First-principles data

At the hybrid DFT (HSE06) level, In2PbI5Cl (P1) (remark: doubtful: it includes the strain energy of another functional's geometry) shows an energy of mixing ΔE_mix (reference states: In2PbI6 and In2PbCl6, both in space group R3) of 9.640 meV atom⁻¹.